Computed values

Compound & Space group & Theory & Electron DOS effective mass [m₀] & Effective density of states for electrons at room temperature [per cm³] & CB1–CB2 separation [eV] & Effective mass of a hole (m*h) [m₀] & Hole density-of-states effective mass [m₀] & NV (300 K) [per cm³] \\
\hline
Rb2Mg3F8 & C2/m & r2SCAN meta-GGA & 0.58 & 1.1e+19 & 2.42 & 19 & 20 & 2.3e+21 \\
Pb₂MgUO₆ & P2₁/c & r2SCAN meta-GGA & 16 & 1.6e+21 & 0.00 & 0.77 & 1.4 & 4.3e+19 \\